Calculations on Au3Hf2 (space group P4/nmm, No. 129) with MACE-MPA-0 (machine-learned potential) yield a compression modulus of 157 GPa.
With PBEsol, we obtain for AuPdSrSi2 (space group I-4m2, No. 119) a compression modulus of 104 GPa.
With SevenNet-0 (machine-learned potential), we obtain for RhIrBaO6 (space group P312, No. 149) a compression modulus of 83 GPa.
With PBEsol, we obtain for Ca2CuInS4 (space group I-42m) a compression modulus of 54 GPa.
With PBEsol, we obtain for BiLu2SbO8 (space group C2, No. 5) a compression modulus of 152 GPa.
Calculations on NiZrSi (space group Imma, No. 74) with PBEsol yield a compression modulus of 181 GPa.
With PET-OMat-S (machine-learned potential), we obtain for ordered Zn0.25Cd0.75Sb2 (space group P1, No. 1) a compression modulus of 32 GPa.
With r2SCAN+D3(BJ), we obtain for TiAs2O6H2 (space group P-3, No. 147) a compression modulus of 35 GPa.
Calculations on Zn2KRbP2 (space group P-3m1, No. 164) with SevenNet-0 (machine-learned potential) yield a compression modulus of 33 GPa.
With PBEsol+D3(BJ), we obtain for CdNa2I4 (space group Cmmm, No. 65) a compression modulus of 16 GPa.
With PBEsol, we obtain for ZnCd2HgS4 (space group P-42m) a compression modulus of 65 GPa.
With PET-OMat-S (machine-learned potential), we obtain for BSiAsN4 (space group R3, No. 146) a compression modulus of 179 GPa.
With PET-OMat-S (machine-learned potential), we obtain for Zn2Mg6N (space group Fm-3m, No. 225) a compression modulus of 53 GPa.
Calculations on Zn2HgCd3S6 (space group P3m1, No. 156) with Stillinger-Weber (force field) yield a compression modulus of 76 GPa.
With SevenNet-l3i5 (machine-learned potential), we obtain for Sn2Ag3Pd3 (space group P-6m2, No. 187) a compression modulus of 113 GPa.
Calculations on In2SiGeS6 (space group Cm, No. 8) with r2SCAN+D3(BJ) yield a compression modulus of 33 GPa.
With PBEsol, we obtain for CaMgTi4O8 (space group Amm2) a compression modulus of 200 GPa.
With PET-OMAD-S (machine-learned potential), we obtain for NaAgTl2S2Se2 (space group C2) a compression modulus of 39 GPa.
With BEEF-vdW, we obtain for CaBaSbF (space group P4/nmm, No. 129) a compression modulus of 29 GPa.
With r2SCAN, we obtain for ZnAlSn6Ca4 (space group P1, No. 1) a compression modulus of 46 GPa.
Calculations on PbZn2GeP4 (space group I-4, No. 82) with LDA yield a compression modulus of 79 GPa.
With PBEsol, we obtain for MgPtRhHf (space group I-4m2, No. 119) a compression modulus of 173 GPa.
With MACE-MPA-0 (machine-learned potential), we obtain for AuSr2N (space group R-3m, No. 166) a compression modulus of 45 GPa.
Calculations on Ga7N3As4 (space group R3, No. 146) with PET-OMat-S (machine-learned potential) yield a compression modulus of 88 GPa.